Calculated properties

Formula	Space group	System	Theory	Remark	²⁷Al Fermi contact coupling A_iso [MHz]	Axial part b of the aluminum-27 hyperfine interaction (A∥ = A_iso + 2b) [MHz]
wurtzite AlN	-	Ru_Al, charge -2, spin 3/2, about C3v symmetry, nucleus: Al with 4 N at 1.82 to 1.91 Å, 3.27 Å from the atom with the most spin, mean of 3 alike	r2SCAN on HSE06 geometries	the isotropic part lacks core polarization	2.41	0.40
alpha-Al2O3	R-3c	Zn_Al-H_i associate, charge +1, spin 1/2, about C1 symmetry, nucleus: Al with 6 O at 1.83 to 2.11 Å, 1.98 Å from the atom with the most spin	r2SCAN on HSE06 geometries	the isotropic part lacks core polarization	-11.5	0.64